Calculated properties

Q: What does r2SCAN+rVV10 give for polar o-ZrO2 co-doped on the cation sublattice with Y (6.25%) and Ta (6.25%) ((001) film at +2% biaxial strain, one quasi-random Zr28Y2Ta2O64 cell, single domain, axis 1 the long one and 3 along the polarization as counted from fluorite) (remark: not checked against measurements)?
A: The elastic constant C11 is 226 GPa, the elastic constant C22 is 349 GPa, the elastic constant C33 is 335 GPa, the elastic constant C23 is 102 GPa, the elastic constant C13 is 61 GPa and the elastic constant C12 is 63 GPa.

Q: What does hybrid DFT (HSE06) give for GaN (wurtzite), Mg content 16.7% and Ti content 16.7% of cation sites (stress-free, one quasi-random Ga32Mg8Ti8N48 cell, single domain) (remark: not checked against measurements)?
A: The elastic constant C11 is 308 GPa, the elastic constant C12 is 131 GPa, the elastic constant C13 is 108 GPa, the elastic constant C33 is 292 GPa and the elastic constant C44 is 84 GPa.